Crystal	Symmetry	Case	Theory	Remark	Energy of formation [eV/atom]	experiment
Fe2PtCoNi4	P4/mmm	-	hybrid DFT (HSE06)	doubtful: it includes the strain energy of another functional's geometry	-0.28	-
TaRuCoAl	Pmmm, #47	-	DFT (LDA)	-	-0.47	-
Ca₄AsSe₂Cl	I4/mmm, #139	-	TPSS	-	-1.96	-
Cr₃NiP₄	Cm, #8	-	DFT (r2SCAN)	doubtful: it includes the strain energy of another functional's geometry	-0.43	-
CoAgAu₅	R3m, #160	-	SevenNet-0 (machine-learned potential)	-	0.12	-
GeBiSbS₄	-	ultrathin sheet	DFT-PBEsol	-	-0.26	-
LiS	Fm-3m	-	DFT (r2SCAN)	-	-0.62	-
PuBi	Fm3̄m, #225	-	MACE-MPA-0 (machine-learned potential)	-	-0.45	formation enthalpy -117 kJ/mol, or -0.60631 eV/atom (298 K)
Pb3Cd3SSe5	P3m1	-	PET-OMat-S (machine-learned potential)	-	-0.51	-
Ag2MgCl2Br2	Cmmm	-	DFT-PBEsol	-	-0.99	-
CaLaGaSn	Amm2, #38	-	DFT (r2SCAN)	-	-0.76	-
TiNi2Al5	I4/mmm	-	PET-OMat-S (machine-learned potential)	-	-0.54	-
Ga₇AlP₂Sb₆	R3m, #160	-	hybrid DFT (HSE06)	doubtful: it includes the strain energy of another functional's geometry	-0.26	-
MoNiCu₅	Cm, #8	-	DFT (r2SCAN)	-	0.18	-
PdPtB	Cm, #8	-	vdW-DF-cx	doubtful: it includes the strain energy of another functional's geometry	-0.27	-
FePt₅Zn₄	P4/mmm, #123	-	rVV10	-	-0.45	-
Ag₃SbTe₄	C2/m, #12	-	DFT (r2SCAN)	-	-0.07	-
LiFeSe2	R-3m	-	DFT (r2SCAN)	-	-0.69	-
Ta₄SnC₂Se	P6̄m2, #187	-	RPA@r²SCAN	-	-0.56	-
Pd₂AuGa	P4₂/mmc, #131	-	DFT-PBEsol	-	-0.43	-
Sc5PdAl4	P4/mmm	-	DFT (r2SCAN)	-	-0.59	-
Ba₄GeBr₁₀	I4/m, #87	-	DFT (r2SCAN)	-	-2.20	-
HfZrPtTe₆	P3m1, #156	-	hybrid DFT (HSE06)	doubtful: it includes the strain energy of another functional's geometry	-0.86	-
KRuF₆	R3̄, #148	-	DFT-PBEsol	doubtful	-2.13	-